First-principles data

compound; system; functional; remark; defect transition level (+1/-1) above E_V of GaAs [eV]
an As vacancy near the interface of pseudomorphic In0.5Ga0.5P on GaAs(001); 7.7 Å into the GaAs from interface 1, at a site bonded to 4 Ga; DFT-r2SCAN; "one site in one model; the same calculation in HSE06 missed its lab check"; 0.45